Calculated properties

[ωB97M-V//ωB97X-D3(BJ)] gas-phase ion-pair formation e⁻ + InH3(NMe3) → InH3⁻ + NMe3⁺ + e⁻ (remark: not checked against measurements): thermodynamic threshold energy at 0 K = 8.13 eV
[r2SCAN+rVV10] one Ir atom on a free-standing h-BN monolayer with a four-atom vacancy (one B atom plus its three nearest neighbors removed), at the transition state for passing through: perpendicular distance from the mid-plane of the sheet = 0.00 Å, Bader charge of Ir = -0.29 e, local magnetic moment on the Ir atom from Hirshfeld partitioning = 0.99 Bohr magnetons, M_tot = 1 Bohr magnetons, shortest Ir–B interatomic distance = 2.14 Å, E_def of the sheet = 2.91 eV
[r2SCAN ΔSCF on r2SCAN+rVV10 geometries] pristine W(110), surface W atom (bonded to 10 W, and to Al of the adsorbate; level with the adsorbate-free surface's top heavy atom; one of 3 alike) beside reacted AlMe3 (split into CH3Al (on W) and 2 × CH3 (on W)), coverage 0.88 per nm² (remark: its lab check passed, but had no case like this; other products may be lower): W 4f7/2 binding energy (referenced to the Fermi level, calibrated to one measured line) = 30.95 eV, W 4f7/2 BE shift from the substrate signal = -0.44 eV, initial-state component of the W 4f7/2 binding energy shift with respect to the substrate line = -0.33 eV, W 4f7/2 final-state shift vs. the substrate line = -0.11 eV
[r2SCAN meta-GGA] cation–anion codoped Pca2₁ Hf0.5Zr0.5O2 (V on 12.5% of cation sites, N on 6.25% of anion sites), stress-free, one quasi-random Hf14Zr14V4O60N4 cell, single domain, axis 1 the long one and 3 along the polarization as counted from fluorite (remark: not checked against measurements; the polar phase is strongly distorted): piezoelectric stress constant e33 = -2.06 C/m2, piezoelectric stress constant e31 = -3.04 C/m2, piezoelectric stress constant e32 = -1.50 C/m2, piezoelectric stress constant e15 = -0.53 C/m2, piezoelectric stress constant e24 = 0.59 C/m2
[r2SCAN+rVV10] In adatom on a free-standing graphene monolayer with one missing C atom, at the transition state for passing through: perpendicular distance from the mid-plane of the sheet = 0.10 Å, Bader charge of In = 1.32 e, local magnetic moment on the In atom from Hirshfeld partitioning = 0.04 Bohr magnetons, M_tot = 1 Bohr magnetons, shortest In–C interatomic distance = 1.92 Å, E_def of the sheet = 3.93 eV
[ωB97M-V/SMD//B3LYP-D4 with 12 explicit outer waters and a learned potential's vibrations] aqueous conversion of [In(C5H5N)(H2O)5]³⁺ (octahedral, singlet, ligand bound by 1 ring N) to [In(C5H5N)(H2O)6]³⁺ (pentagonal bipyramidal, singlet, ligand bound by 1 ring N), balanced by liquid water; ligand, in any protonation state: pyridine (remark: not checked against measurements; unsure by about 10 kJ/mol): standard Gibbs energy change at 25 °C = 43.0 kJ mol⁻¹
[optB88-vdW//rev-vdW-DF2] PtBr3 (R-3) (remark: not checked against measurements): G_f at 200 °C vs. solid Pt and Br2 gas at 1 bar (harmonic) = -0.228 eV per atom, G_f at 300 °C vs. solid Pt and Br2 gas at 1 bar (harmonic) = -0.168 eV per atom, G_f at 400 °C vs. solid Pt and Br2 gas at 1 bar (harmonic) = -0.109 eV per atom
[scalar-relativistic r2SCAN] an isolated pair of neutral Ca and Te atoms, lowest electronic state found, relative to the separate atoms (remark: not checked against measurements): pair potential V(r) at r = 0.25 Å = 10672.5 eV, pair potential V(r) at r = 0.3 Å = 6971.8 eV, pair potential V(r) at r = 0.35 Å = 4702.6 eV, pair potential V(r) at r = 0.4 Å = 3304.4 eV, pair potential V(r) at r = 0.45 Å = 2404.8 eV, pair potential V(r) at r = 0.5 Å = 1803.1 eV
[scalar-relativistic MP2] yttrium–barium neutral-atom pair in isolation, lowest electronic state found, head-on collision, by centre-of-mass energy (remark: not checked against measurements; less sure, as one determinant describes the pair poorly): apsis of the collision at 3 eV = 2.249 Å
[r2SCAN meta-GGA] the Σ29 (520)[001] symmetric tilt grain boundary in fluorite CoSi2 (remark: not checked against measurements; may include another fault beside the boundary; a lower structure may exist): W_sep = 3.12 J m⁻²
[PBE0-D3(BJ)//ωB97X-D3(BJ)] the gas-phase dissociative ionization e⁻ + Se(NMe2)(OH) → Se(OH)⁺ + NMe2 + 2 e⁻ (remark: not checked against measurements): thermodynamic threshold energy at 0 K = 11.27 eV
[HSE06 hybrid DFT] monoclinic HfO2 (P21/c), B migration by the interstitial mechanism, path: the lowest for long-range travel along one line, charge +3 (remark: a rival form or path lies close; not checked against measurements): lowest principal value of the migration dipole tensor, P_saddle − ⟨P_ground⟩ with the ground state averaged over its orientations (positive when it dilates the lattice) = -14.1 eV, intermediate principal value of the saddle-point elastic dipole tensor relative to the orientation-averaged ground state (positive = expansive) = -5.5 eV, highest principal value of the activation elastic dipole tensor (saddle point minus orientation-averaged ground state, positive for expansion) = 5.9 eV